Computed values

r²SCAN+rVV10 gives the δ-NbN(100)/cubic MnS(100) interface (remark: this method failed a lab check: work of separation) an interfacial work of separation of 1.25 J/m².
r²SCAN+rVV10 with HSE06 band edges predicts that Pnma CaMnO3(010) on I-4 Cu2ZnSnS4(100) has a ΔE<sub>v</sub> (CaMnO<sub>3</sub> relative to Cu<sub>2</sub>ZnSnS<sub>4</sub>) of -1.51 eV and a ΔE<sub>c</sub> (CaMnO<sub>3</sub> relative to Cu<sub>2</sub>ZnSnS<sub>4</sub>) of -0.927 eV.
r²SCAN+rVV10 gives the tetragonal Ba<sub>2</sub>ZrO<sub>4</sub>(001)/tetragonal Ca<sub>4</sub>Sb<sub>2</sub>O(001) interface an interfacial work of separation of 0.612 J/m², a shortest interatomic distance across the interface of 2.41 Å and a dipole potential step across the interface of -2.65 eV.
r²SCAN+rVV10 with HSE06 band edges predicts that fcc Au(110)/rhombohedral NaHoS<sub>2</sub>(10-14), coincidence cell 3 (remark: this method failed a lab check: a barrier's change between two metals on one substrate; 4f levels left out) has a Schottky barrier Φ<sub>n</sub> of 0.918 eV and a Schottky barrier Φ<sub>p</sub> of 2.19 eV.
r²SCAN+rVV10 predicts that I4/mmm NbPd3(112) on P3221 SiO2(10-10) has a shortest interatomic distance across the interface of 1.87 Å.
r²SCAN+rVV10 with HSE06 band edges predicts that cubic Si(110)/tetragonal InGaP<sub>2</sub>(112) [zincblende (110)], coincidence cell 2 has a ΔE<sub>v</sub> (Si relative to InGaP<sub>2</sub>) of 0.0452 eV and a ΔE<sub>c</sub> (Si relative to InGaP<sub>2</sub>) of -0.620 eV.
r²SCAN+rVV10 gives the orthorhombic AgCu<sub>2</sub>PS<sub>4</sub>(010)/orthorhombic Ca<sub>2</sub>Si(001) interface an interfacial work of separation of 1.48 J/m², a shortest interatomic distance across the interface of 2.18 Å and a dipole potential step across the interface of 2.09 eV.
r²SCAN+rVV10 gives SiTe (space group Cmc21) a calculated VBM–CBM gap of 0.66 eV. In the lab, SiTe (amorphous) shows an optical gap of 1.24 eV (mobility edge to mobility edge transition, pump-probe reflectivity).